Calculated properties

Within HSE06, Ga5AlAs4Sb2 (space group No. 25) is found to have a calculated widest gap near the Fermi level of 0.983 eV and a calculated gap between filled and empty levels of 0.983 eV. The (11-20) surface of Mg2NiSi (space group No. 194) (8.2 Å film) was studied in PBEsol, where its density of states within about 0.2 eV of the Fermi level equals 0.266 states/eV per atom. P substituting for Te in Sc2Pd8Te (space group P4/mmm) (1 in 4) was studied in r2SCAN, where its lattice constant a equals 4.031 Å, its lattice constant c equals 11.11 Å, its mean distance from the doped site to its 8 nearest neighbours equals 2.490 Å and its change in volume per atom equals -1.832 %. Within r2SCAN, the (11-20) surface of PtPd2Au (space group No. 12) (6.9 Å film) is found to have a density of states within about 0.2 eV of the Fermi level of 1.333 states/eV per atom.